First-principles data

[EV93] Ti9ZnIn2 in P4/mmm: near-Fermi-level density of states (DOS, window half-width ≈ 0.4 eV) = 1.278 states/eV per atom
[PBEsol] FeCoNi4S8 in I-4m2, neutral sulfur monovacancy (next to 1 Co and 3 Ni), 28-atom cell: near-Fermi-level density of states (DOS, window half-width ≈ 0.4 eV) = 0.584 states/eV per atom
[LDA] Co5Ga6 in Immm: near-Fermi-level density of states (DOS, window half-width ≈ 0.4 eV) = 0.539 states/eV per atom
[r2SCAN] Ta4Ti2SnPb in C2: near-Fermi-level density of states (DOS, window half-width ≈ 0.4 eV) = 1.065 states/eV per atom, alloy formation enthalpy from the F4132 parent compounds Ti6SnPb and Ta6SnPb = 14.76 meV per atom